Calculated properties

r2SCAN on r2SCAN+rVV10 geometries predicts that a C atom (in C4H10Ga; bonded to 3 H and C; C-C 1.53 Å) of reacted GaEt3 (split into C4H10Ga (on Mo) and C2H5 (on Mo)) on clean Mo(110) (areal coverage of 0.89 per square nanometer) (remark: other products may be lower) has a net Bader charge of the carbon atom in the ground state of 0.04 e.

r2SCAN+rVV10 gives orthorhombic HfO2 (Pbcn, nonpolar) doped with 12.5 cation% Sc and 6.25 anion% F (fully relaxed, single Hf28Sc4O60F4 SQS) an average QTAIM atomic charge of Sc of 2.15 e, an average QTAIM atomic charge of Hf of 2.74 e, an average QTAIM atomic charge of O of -1.37 e and an average QTAIM atomic charge of F of -0.82 e.

HSE06 on r2SCAN geometries predicts that heavily doped InP (F-43m) with 3.7% substitution of P by S ([S] = 7.3×10²⁰ cm⁻³) (regular array of uncharged dopant atoms, r2SCAN+rVV10-optimized cell of the undoped host, spin-orbit effects omitted) (remark: not checked against measurements) has an electron Fermi energy (E_F − E_c) from the unperturbed host band structure at the same carrier concentration of 1.006 eV and a rigid-band density of states at the Fermi level of the undoped host at the same electron concentration of 4.7e+21 per eV per cm³.

r2SCAN+rVV10 gives the etch step *HfF5 + *O + HF(g) + H2O(g) → *HfF5-F + *O-H + H2O(g) (HF splitting its H-F bond over HfF5 and O, with H2O as the proton's relay) on fluorinated (-111) surface of monoclinic HfO2 with 18.3 F atoms per nm² (1.31 nm² surface cell) (remark: other bonds change too; the saddle covers only a later part of the step; the saddle may be that of another motion; the surface is metastable, as it has a lower form) a r(Hf-F) at the TS, bond formed of 1.91 Å, a O-H distance at the transition state (a bond that the reaction forms, shorter of two) of 0.96 Å, a O-H distance at the transition state (a bond that the reaction forms, longer of two) of 1.04 Å, a r(F-H) at the TS, bond broken of 3.30 Å, a r(O-H) at the TS, bond broken of 1.53 Å and a minimum possible magnitude of the TS imaginary frequency of 58 cm^-1.

ωB97M-V//ωB97X-D3(BJ) gives the gas-phase dissociation In(OMe)2⁻ → In(OMe) + OCH3⁻ (remark: not checked against measurements) a D(0 K) of 2.18 eV.

r2SCAN+rVV10 predicts that Be/Si co-substituted wurtzite GaN with cation-site fractions of 12.5% Be and 12.5% Si (fully relaxed, single Ga36Be6Si6N48 SQS) (remark: not checked against measurements) has an open-circuit longitudinal sound velocity along the c axis of 8.49 km s⁻¹.

RPBE//PBE0-D3(BJ) gives the gas-phase reaction Ta2Br10 → 2 TaBr5 (remark: not checked against measurements) a ΔH_diss(298 K) of -30.6 kJ/mol.

DD-PBE0 on HSE06 geometries gives a vacant C site complexed with a F-for-C substitution (Vac_C–F_C) in 4H-SiC (P6_3mc) (4H polytype, charge +2, spin 1/2, on the quasi-cubic site of C and the quasi-cubic site of C, about C1 symmetry, nucleus: C with 4 Si at 1.87 to 2.04 Å, 3.4 Å from the atom with the most spin, mean of 2 alike) an isotropic ¹³C hyperfine coupling constant of 35.4 MHz, a ¹³C anisotropic hyperfine parameter b (A∥ = a + 2b) of 4.18 MHz and a spin density integrated over the atom's Voronoi cell of 0.044 electrons.

RPBE predicts that regular indium-oxygen bond near the interface of amorphous Al2O3 on amorphous In3GaZn2O8 (3.3 Å into the amorphous In3GaZn2O8 from interface 2, total charge 0, reaction: among the atoms of In-O + HF, a step that breaks Zn-O and O-H and forms Zn-O, Zn-O and O-H) (remark: one path at one site in one model; a more direct path may be much lower; not checked against measurements) has an energy at the top of the minimum-energy path relative to the unreacted neutral site and isolated HF of 1.02 eV.

r²SCAN predicts that C on O's site next to F on O's site in β-Ga2O3 (C2/m) (charge +1, on the O site with 3 Ga at 1.84 to 1.94 Å) has a net Bader charge of one gallium atom located 1.4 Å from the centre of the defect of 1.79 e, a net Bader charge of one gallium atom located 2.2 Å from the centre of the defect of 1.71 e, a net Bader charge of one oxygen atom located 2.2 Å from the centre of the defect of -1.30 e, a net Bader charge of one oxygen atom located 2.5 Å from the centre of the defect of -1.30 e, a net Bader charge of one gallium atom located 2.6 Å from the centre of the defect of 2.01 e and a net Bader charge of one oxygen atom located 2.7 Å from the centre of the defect of -1.29 e.

r²SCAN predicts that the asymmetric 61.9° grain boundary (1 -5 5)/(-7 -1 1) (Σ17) in L12 Zr3Al (remark: may depend on the cell's size) has a site-to-nucleus distance of the largest interstitial site of 2.53 Å.

r2SCAN + dilute-defect thermodynamics predicts that Al3Ru2 (I4/mmm) (Al-rich by 0.2 at.%) (remark: this method missed its lab check on diffusion in compounds; uses lower magnetic states in which it wasn't relaxed) has an apparent c-axis diffusion activation energy at 300 °C, Al antisite–vacancy complex mechanism, formation plus migration of 3.93 eV.